When wurtz-stannite Li2CdSiS4 (T = 600 K) is calculated with r2SCAN, the lattice heat conductivity is 2.3 W/m-K, the lattice thermal conductivity κ_l in the absence of isotopic disorder is 2.3 W/m-K, the lattice thermal conductivity at a grain size of 100 nm is 1.4 W/m-K, the lattice component of thermal diffusivity is 1.2 mm²/s, the isochoric heat capacity Cv is 1.92 MJ/(m³ K) and the anharmonic phonon linewidth as a percentage of phonon frequency (weighted by heat capacity) is 4.0.
We ran r2SCAN with spin–orbit coupling on electrons in orthorhombic MgMoO4 (magnesium molybdate) [#63] (remark: The electrons are so heavy that they may hop rather than move in bands, which the calculation assumes) and found that its Seebeck coefficient α for a doping density of 1e+18/cm³ at 300 K is -829 uV/K, its Seebeck coefficient α for a doping density of 1e+19/cm³ at 300 K is -630 uV/K, its Seebeck coefficient α for a doping density of 1e+20/cm³ at 300 K is -432 uV/K and its Seebeck coefficient α for a doping density of 1e+21/cm³ at 300 K is -235 uV/K.
We ran r2SCAN with spin–orbit coupling on tetragonal HoB2C2 [#127] (remark: The undoped crystal's own electrons and holes change the coefficient by 10 μV/K or more up to 10²¹ per cm³ at 300 K, up to 10²¹ at 600 K and up to 10²¹ at 900 K, and the second set's often at heavier doping and lower temperature too. Those values, of which some even have their sign reversed, hang on the overlap, and on giving electrons and holes the same relaxation time. r2SCAN can close a real gap. In the DFT code and without spin-orbit coupling, HSE06 gives these bands no gap) and found that its electrical conductivity per relaxation time σ/τ of the undoped material at 300 K is 570 ×10¹⁸ per Ω m s, its electrical conductivity per relaxation time σ/τ of the undoped material at 600 K is 570 ×10¹⁸ per Ω m s and its electrical conductivity per relaxation time σ/τ of the undoped material at 900 K is 570 ×10¹⁸ per Ω m s.
We ran r2SCAN+rVV10 on tetragonal In2AlSb3 [#119] (T = 600 K) and found that its lattice heat conductivity is 4.8 W/m-K, its lattice thermal conductivity κ_l in the absence of isotopic disorder is 4.8 W/m-K, its lattice thermal conductivity at a grain size of 100 nm is 2.5 W/m-K, its lattice component of thermal diffusivity is 3.9 mm²/s, its isochoric heat capacity Cv is 1.25 MJ/(m³ K) and its anharmonic phonon linewidth as a percentage of phonon frequency (weighted by heat capacity) is 2.0.
We ran r2SCAN on monoclinic CsMgPO4 (caesium magnesium phosphate) [#14] and found that its position of the strongest Raman peak is 1006 cm^-1, its % of total integrated Raman intensity in the dominant peak is 28, its Raman efficiency of the strongest peak is 18 ×10⁻⁹ per cm per sr, its Raman efficiency summed over all modes is 63 ×10⁻⁹ per cm per sr and its average electronic dielectric constant is 2.40.
When trigonal LaCoTeO6 [#149] is calculated with r2SCAN (remark: signs depend on the cell's orientation), the second-order nonlinear coefficient d22 is 4.04 pm/V.
When orthorhombic Y2ScN3 [#71] is calculated with r2SCAN (remark: has imaginary modes; without LO-TO splitting), the top zone-centre optical mode is 537 cm^-1.
We ran HSE06 with spin–orbit coupling on electrons in Na3B3O4(OH)4 [Cc] and found that its Seebeck coefficient α for a doping density of 1e+18/cm³ at 900 K is -560 uV/K, its Seebeck coefficient α for a doping density of 1e+19/cm³ at 900 K is -363 uV/K and its Seebeck coefficient α for a doping density of 1e+20/cm³ at 900 K is -177 uV/K.
When YCuMgTe3 [P21/m] is calculated with r2SCAN with spin–orbit coupling (remark: The undoped crystal's own electrons and holes change the coefficient by 10 μV/K or more up to 10¹⁸ per cm³ at 600 K and up to 10¹⁹ at 900 K, and the second set's often at heavier doping and lower temperature too. Those values hang on the gap, and on giving electrons and holes the same relaxation time. r2SCAN usually makes a gap too narrow. HSE06 gives these bands a gap of 0.88 eV), the thermopower S (undoped, best-conducting direction, 300 K) is 280 uV/K, the thermopower S (undoped, best-conducting direction, 600 K) is 184 uV/K, the thermopower S (undoped, best-conducting direction, 900 K) is 128 uV/K, the Seebeck coeff. (intrinsic, 2nd most conductive direction, 300 K) is -744 uV/K, the Seebeck coeff. (intrinsic, 2nd most conductive direction, 600 K) is -458 uV/K and the Seebeck coeff. (intrinsic, 2nd most conductive direction, 900 K) is -355 uV/K.
When La2CoHfO6 [P21/c] is calculated with r2SCAN+U, the average vibrational frequency of the lanthanum atoms is 130 cm^-1, the average vibrational frequency of the cobalt atoms is 202 cm^-1, the average vibrational frequency of the hafnium atoms is 166 cm^-1 and the average vibrational frequency of the oxygen atoms is 383 cm^-1.
When Li2Ba2US5 [C2/m] (at 300 K) is calculated with r2SCAN, the κ_L ∥ a (within one 100 nm grain) is 1.4 W/m-K, the lattice thermal conductivity along the b axis within a single 100 nm grain is 2.9 W/m-K and the lattice thermal conductivity along the c axis within a single 100 nm grain is 1.1 W/m-K.
When triclinic HfTiO4 (hafnium titanate) [#1] is calculated with r2SCAN, the root mean square displacement (RMSD) of Hf along the crystallographic a axis at 298 K is 0.065 Å, the root mean square displacement (RMSD) of Hf along the crystallographic b axis at 298 K is 0.066 Å, the root mean square atomic displacement (Hf, ∥ c, 298 K) is 0.065 Å, the root mean square displacement (RMSD) of Ti along the crystallographic a axis at 298 K is 0.068 Å, the root mean square displacement (RMSD) of Ti along the crystallographic b axis at 298 K is 0.067 Å and the root mean square atomic displacement (Ti, ∥ c, 298 K) is 0.065 Å.